First-principles data

GeSiO4 (Cmmm), +2.4% uniaxial strain along [001] | DFT-PBEsol | lowest optical phonon at the zone centre (negative if imaginary) 188.1 cm⁻¹
zinc-blende InAs, biaxially strained by +2% in the (001) plane | GFN1-xTB (tight binding) | lowest optical phonon at the zone centre (negative if imaginary) 221.3 cm⁻¹
ZB GaAs, biaxially strained by +3% in the (001) plane | SevenNet-0 (machine-learned potential) | lowest optical phonon at the zone centre (negative if imaginary) 207.3 cm⁻¹
K$_3$Br$_2$I (I4/mmm) | MACE-MPA-0 (machine-learned potential) | lowest optical phonon at the zone centre (negative if imaginary) 32.02 cm⁻¹
InGa2N3 (I-4m2) | DFT-r2SCAN | lowest optical phonon at the zone centre (negative if imaginary) 126.5 cm⁻¹
MnCoPt$_3$Ni$_3$ (P$\bar{4}$m2) | PET-OMat-S (machine-learned potential) | lowest optical phonon at the zone centre (negative if imaginary) 86.74 cm⁻¹
ordered Si$_{0.125}$Ge$_{0.875}$ (Amm2) | DFT (LDA) | lowest optical phonon at the zone centre (negative if imaginary) 56.39 cm⁻¹
Ru2FeSi (Fm-3m) | MACE-MPA-0 (machine-learned potential) | lowest optical phonon at the zone centre (negative if imaginary) 203.4 cm⁻¹